| formula | space group | theory | result |
|---|---|---|---|
| Ba3CeSe7 | Imm2 | r2SCAN+rVV10 | density 5.39 g/cm³; energy above competing phases -2 meV/atom; cohesive energy 4.58 eV/atom |
| RbMn<sub>4</sub>AsSe<sub>3</sub> | Amm2, #38 | r2SCAN | density 3.97 g/cm³; cohesive energy 3.59 eV/atom |
| MgIn<sub>2</sub>SiP<sub>4</sub> | Pc, #7 | r2SCAN | density 3.62 g/cm³; energy above competing phases 10 meV/atom; cohesive energy 3.53 eV/atom |
| LiBaP | P6<sub>3</sub>/mmc, #194 | r2SCAN+rVV10 | density 3.82 g/cm³; cohesive energy 3.58 eV/atom |
| SrHgO<sub>2</sub> | R-3m, #166 | r2SCAN+rVV10 | density 6.70 g/cm³ |
| rubidium auride oxide | R-3c, #167 | r2SCAN | density 4.68 g/cm³; energy above competing phases 11 meV/atom; cohesive energy 2.45 eV/atom |
| Rb2Mn3Se4 | Cm | r2SCAN | density 4.38 g/cm³; energy above competing phases 32 meV/atom; cohesive energy 3.54 eV/atom |
| NaVF<sub>6</sub> | Fm-3m, #225 | PBE | density 2.20 g/cm³; energy above competing phases -108 meV/atom; cohesive energy 4.51 eV/atom |